First-principles data

Sr5CaAg6 (Immm) by r2SCAN => L* 73, CIELAB a* -5, yellowness (b*) -8, CIELAB chroma C* 10